## bilayer of GaSe-type GaInS2 (S-Ga-In-S from the bottom) on SnS2 midway between AbC AbbA and AbC BccB stacking, stacking order: bottom → top, anions: uppercase, in-plane lattices: strained to match
HSE06-D3(BJ) on r2SCAN+rVV10 geometries results
remark: not checked against measurements; sensitive to the layer spacing, which this method didn't relax
energy relative to AbC AbbA stacking: 23.81 meV per unit cell

## bilayer of GaSe-type Ga2SSe (Se-Ga-Ga-S from the bottom) on PtSe2 in AbC CaaC stacking, stacking order: bottom → top, anions: uppercase, in-plane lattices: strained to match
LDA results
remark: not checked against measurements
energy relative to AbC AbbA stacking: 67.88 meV per unit cell
interlayer spacing between the facing atomic planes: 3.732 Å
electrostatic potential step (vacuum above minus below): -131.8 mV